DFT results

r²SCAN gives an O atom (bonded to 3 In; 2.75 Å from the defect) at an O vacancy holding two H (charge 0; as two H on metals; the missing O was bonded to 2 In and 2 Zn; nearest metals Zn at 1.8 Å, Zn at 2.0 Å, In at 2.2 Å, Ga at 3.4 Å and Ga at 3.5 Å) in amorphous InGaZnO4 cooled from the melt at 270 K/ps (remark: such values missed their lab check; a learned potential made the glass; includes a lasting rearrangement of the glass) a quadrupole coupling C_Q of ¹⁷O of 5.66 MHz and a field-gradient asymmetry η of 0.63.

DD-PBE0 on HSE06 geometries gives a substitutional boron impurity at the silicon site complexed with a substitutional germanium impurity at the silicon site (B_Si–Ge_Si) in quartz (O2Si) in P3_221 (charge 0, spin 1/2, about C1 symmetry, nucleus: Ge with 4 O at 1.72 to 1.77 Å, part of the defect, 1.77 Å from the atom with the most spin) a quadrupole coupling eQVzz/h of ⁷³Ge of -11.4 MHz and a net spin on the atom (in its Voronoi cell) of -0.006 electrons.

r2SCAN with semicore states predicts that a Zn atom (bonded to 4 O at 1.89 to 1.99 Å) (the higher in coupling of 2 such) in amorphous In-Ga-Zn-O (In:Ga:Zn = 5:1:6) (defect-free, melt-quenched sample 3) (remark: such values missed their lab check; a learned potential made the glass) has a quadrupole coupling C_Q of ⁶⁷Zn of 24.7 MHz.

RPA+rSE@PBEsol//r2SCAN+rVV10 predicts that monomeric TMA on silicon(100)-(2×1) with one Br atom on each dimer atom (adsorbed without dissociation, 0.85/nm²) (remark: not checked against measurements; counts from the monomer, though the vapour can be largely dimers; at best metastable, as a reacted form is lower in r2SCAN+rVV10) has an adsorption energy (negative if bound) of -0.42 eV.

rev-vdW-DF2 predicts that CH3N(C)CH2CCH2* → CH3N(C)CH2CCH* + H* on Ni(111) (remark: not checked against measurements) has a reaction energy (each species adsorbed separately) of -0.76 eV.

r2SCAN+rVV10 predicts that the reaction Zr(NMe2)4 → Zr(NMe2)3* + NMe2* (Zr(NMe2)4 = tetrakis(dimethylamido)zirconium) at a full inhibitor layer of acetic acid (bound by AcOH → C2H3O2* + ½ H2; 6.7 per nm²) on bare Cu(111) surface (slab cell with a surface area of 1.48 nm²) (remark: an unconfirmed saddle; the inhibitors move aside, over an unknown barrier) has a reacting Zr-N distance at the transition state of 3.58 Å, a reacting Zr-Cu distance at the transition state of 3.80 Å and a reacting N-Cu distance at the transition state of 2.41 Å.

HSE06-D3//r2SCAN+rVV10 gives HfCp(NMe2)3 adsorbed on hydroxylated monoclinic HfO2(-111), with 2.3 terminal OH and 2.3 bridging OH per nm² (adsorbed without dissociation, 0.76/nm²) (remark: not checked against measurements) an adsorption energy (negative if bound) of -1.55 eV.

RPBE//rev-vdW-DF2 predicts that H2* dissociation to 2 H* on the Ru(10-15) surface covered with 2.4 EtCp per nm² (lateral cell area: 1.69 nm²) (remark: the clean surface's cell may differ in width) has an energy of the transition state less that on the clean surface, both relative to the gas of 0.44 eV.

RPBE gives the •Si≡C3 defect near the Al2O3/4H-SiC(0001) interface (0.9 Å into the 4H-SiC from interface 1, the Si face, (0001), of 4H-SiC against Al2O3, total charge 0, reaction: Si• + H2 → Si-H + H) (remark: one path at one site in one model; the H2 is bound to the site; the same calculation in HSE06 missed its lab check) an energy of the initial state relative to the neutral dangling bond alone and H2 in the gas of 1.24 eV and a reaction energy from separated reactants to separated products of 1.08 eV.

spin-polarized r2SCAN+rVV10 on geometries relaxed without spin predicts that a shorted LaNiO3(001)/BaTiO3(001)/LaNiO3(001) MFM stack (tetragonal P4mm ferroelectric, NiO2 electrode termination) (17 cation-containing layers, BaO facing the electrodes, cubic LaNiO3 perovskite strained into registry with the film, atomically abrupt, monodomain) (remark: the same calculation in HSE06 missed its lab check; sensitive to spin; a band edge is near the Fermi level in r2SCAN+rVV10, so carriers may spill into the film) has an electron barrier (interface that the polarization points away from) of 2.21 eV, an electron barrier (interface that the polarization points toward) of 1.45 eV, a hole barrier (interface that the polarization points away from) of 0.00 eV and a hole barrier (interface that the polarization points toward) of 0.75 eV.

PBEsol ΔSCF on r2SCAN+rVV10 geometries gives a surface Al atom (bonded to 6 Ru and 2 Al, and to F of the adsorbate; 0.1 Å above the adsorbate-free surface's top heavy atom) beside reacted SF6 (split into F3S (on Ru), 2 × F (on Al and Ru) and F (on Al)) on clean RuAl(110) slab (at a coverage of 1.00/nm²) (remark: its lab check passed, but had no case like this; its calibration, in a metal, may not carry over; other products may be lower) a core-level Al 2p3/2 binding energy (from the Fermi level, calibrated to one measured line) of 72.30 eV.

PBEsol on rescaled r2SCAN geometries predicts that a free-standing 0.69 nm thick (111) film of Al in Fm-3m (3 atomic layers, with 7.3 Cl atoms/nm² adsorbed in an ordered layer on the top face) (remark: this method missed its lab check on elements' work functions; partly reconstructed from the ideal cut) has a work function (mean of the top and bottom faces) of 4.40 eV.

r2SCAN with a full core hole predicts that an O atom (neighbours Zn at 1.94 Å (which has 4 O), In at 2.13 Å (5 O), In at 2.27 Å (4 O), In at 2.38 Å (5 O); 3.78 Å from the defect) at an O vacancy (charge 0; the missing O was bonded to 2 In and 1 Ga; nearest metals In at 2.0 Å, In at 2.4 Å, Ga at 2.6 Å, Zn at 3.1 Å and In at 3.8 Å) in amorphous In-Ga-Zn oxide (In:Ga:Zn = 1:1:2) (1 eV broadening, energy scale calibrated to ZnO's measured peak) (remark: not checked against measurements; a learned potential made the glass) has a peak cross-section of the O K-edge absorption (1st of 4 peaks) of 0.93 Mb, a peak cross-section of the O K-edge absorption (2nd of 4 peaks) of 0.68 Mb, a peak cross-section of the O K-edge absorption (3rd of 4 peaks) of 0.87 Mb and a peak cross-section of the O K-edge absorption (4th of 4 peaks) of 0.35 Mb.

r2SCAN+rVV10 predicts that the etch step *ReBr2 + *Br → ReBr3(g) (the Re is an adatom, and takes Br from the terrace) on Br-covered Re(0001) (1.0 Br atoms per nm² on the terrace) (A = 1.05 nm² per surface cell) has a zero-point correction to the activation barrier (from an intermediate) of -0.01 eV.

ωB97M-V//ωB97X-D3(BJ) gives the gas-phase dissociative electron attachment e⁻ + PH2(NEt2) → PH2 + NEt2⁻ (remark: not checked against measurements) a thermochemical threshold energy at 0 K of 2.11 eV.

r2SCAN + T-matrix and Boltzmann transport gives a substitutional arsenic impurity at the oxygen site (As_O) in zincite (OZn) (neutral defect, S = 1/2, directionally averaged) (remark: this method missed its lab check; leaves out scattering by the defect's spin or reorientation) a lattice thermal conductivity at 300 K (1e17 defects/cm³) of 48.0 W/(m K), a lattice thermal conductivity at 300 K (1e18 defects/cm³) of 47.0 W/(m K), a lattice thermal conductivity at 300 K (1e19 defects/cm³) of 40.7 W/(m K), a lattice thermal conductivity at 300 K (1e20 defects/cm³) of 24.4 W/(m K) and a lattice thermal conductivity at 300 K (1e21 defects/cm³) of 8.86 W/(m K).